First-principles data

| formula | space group | system | functional | result |
|---|---|---|---|---|
| 4H-SiC | - | Sc_Si–C_i, 4H polytype, charge -2, Cs symmetry, atom: the defect's C, with 1 C, 2 Si and 1 Sc as neighbours | r2SCAN | on-site force constant (stiffest axis, with all other atoms held) 62.5 eV/Å²; on-site force constant (middle axis, with all other atoms held) 19.8 eV/Å²; on-site force constant (softest axis, with all other atoms held) 14.7 eV/Å² |
| diamond cubic Si | Fd-3m | Ge on Si's site next to interstitial H, charge -1, C3v symmetry, atom: the defect's H, with 1 Si as neighbours | r2SCAN | on-site force constant (stiffest axis, with all other atoms held) 6.13 eV/Å²; on-site force constant (middle axis, with all other atoms held) 2.17 eV/Å²; on-site force constant (softest axis, with all other atoms held) 2.17 eV/Å²; harmonic zero-point energy with H less that with D 51 meV |
| m-HfO2 | - | Sn_Hf–N_i, charge 0, at a 3-fold site of O, C1 symmetry, atom: the defect's N, with 1 O, 1 Sn and 2 Hf as neighbours | r2SCAN | on-site force constant (stiffest axis, with all other atoms held) 38.4 eV/Å²; on-site force constant (middle axis, with all other atoms held) 20.7 eV/Å²; on-site force constant (softest axis, with all other atoms held) 6.86 eV/Å² |
| β-Si3N4 | P6_3/m | O_N–V_N, charge -1, Cs symmetry, atom: the defect's O, with 2 Si as neighbours | r2SCAN | on-site force constant (stiffest axis, with all other atoms held) 43.5 eV/Å²; on-site force constant (middle axis, with all other atoms held) 15.4 eV/Å²; on-site force constant (softest axis, with all other atoms held) 7.64 eV/Å² |
| α-quartz SiO2 | - | Al_Si–F_O, charge 0, C1 symmetry, atom: the defect's F, with 1 Si and 1 Al as neighbours | r2SCAN | on-site force constant (stiffest axis, with all other atoms held) 26.4 eV/Å²; on-site force constant (middle axis, with all other atoms held) 6.46 eV/Å²; on-site force constant (softest axis, with all other atoms held) 3.83 eV/Å² |